{"formula": "orthorhombic NbV2C", "sg": "Cmcm", "xc": "r2SCAN+D3(BJ)-ATM", "formation energy from the elements [eV atom⁻¹]": -0.45}
{"formula": "Au2Cu3AgIn8", "sg": "P1", "xc": "r2SCAN", "average distance from Cu to its 10 nearest neighbors [Å]": 2.784}
{"formula": "tetragonal TaRh4Al5", "sg": "P4/mmm", "case": "(110) face, d_slab = 8.3 Å", "xc": "r2SCAN", "DOS within ~0.2 eV of EF [states/eV per atom]": 0.458}
{"formula": "WMoTe2SSe", "case": "isolated sheet", "xc": "r2SCAN", "remark": "doubtful", "EA [eV]": 3.86}
{"formula": "orthorhombic Ni3Al2", "sg": "Fdd2", "case": "(100) face, d_slab = 4.2 Å", "xc": "PBEsol", "E_vac − EF [eV]": 4.75}
{"formula": "ScSbSe", "case": "(110)-oriented film, approximately 11 Å thick, indexed in the ordered unit cell, with Y on the outermost Sc sites", "xc": "PBEsol", "E_vac − EF [eV]": 3.47}
{"formula": "tetragonal LiAlH4", "sg": "I41/a", "case": "(001) face, d_slab = 13.0 Å", "xc": "HSE06", "calculated band gap [eV]": 5.32}
{"formula": "BeCdZnTe3", "sg": "P3m1", "case": "(11-20) surface, 8.5 Å film", "xc": "r2SCAN", "ionization potential (IP) [eV]": 5.56}
{"formula": "trigonal CdZn2S2Te", "sg": "P3m1", "case": "neutral lithium at an interstitial site (Li(i)), 24-atom supercell, elemental reference states", "xc": "r2SCAN", "E_f [eV]": 0.28}
{"formula": "orthorhombic In2GaP2Sb", "sg": "Imm2", "case": "substitutional lead on the gallium site (Pb(Ga)), 1 in every 5 substituted", "xc": "LDA", "remark": "doubtful: it includes the strain energy of another functional's geometry", "ΔE_sub [eV]": 1.67}
{"formula": "Fe2P-type Pt2Ge", "xc": "PBEsol", "DOS within ~0.4 eV of EF [states/eV per atom]": 0.247}
{"formula": "cubic TiFeCuAl", "sg": "F-43m", "xc": "EAM (force field)", "remark": "without LO-TO splitting", "highest-frequency Γ mode without LO–TO splitting [cm^-1]": 252}
{"formula": "Ba3CaLa2N4", "sg": "Pm", "xc": "vdW-DF-cx", "remark": "doubtful: it includes the strain energy of another functional's geometry", "energy of mixing ΔE_mix (reference states: Ca2LaN2 and Ba2LaN2, both in space group R-3m) [meV/atom]": 5.800}
{"formula": "FeOsAl4", "sg": "Pmc21", "xc": "r2SCAN+rVV10", "magnetization M [μB per atom]": 0.18}
{"formula": "cubic ScTaRuFe", "sg": "F-43m", "case": "(110) face, d_slab = 6.6 Å", "xc": "LDA", "DOS within ~0.2 eV of EF [states/eV per atom]": 1.073, "spin polarization around the Fermi energy [%]": -22.50, "highest spin magnetic moment among all atomic sites [μ_B]": 0.862}
{"formula": "Pd7GaAs2", "sg": "I4/mmm", "case": "(100) surface, 3.9 Å film", "xc": "r2SCAN+SOC", "E_vac − EF [eV]": 4.74}